Q: What does the Bethe-Salpeter equation (on r²SCAN's bands) give for B₃ON₂H (No. 8)?
A: The BSE binding energy of the lowest singlet exciton is 1.644 eV, the energy of the first bright exciton relative to the lowest singlet exciton is 0.000 meV, the offset above S1 of the lowest singlet exciton that is not optically dark is 0.000 meV, the total oscillator strength per unit volume of the lowest-energy bright exciton is 7.94 per nm³, the oscillator strength f of the lowest-energy bright exciton, maximized over light polarization is 23.8 per nm³ and the exciton singlet–triplet splitting is 144.6 meV.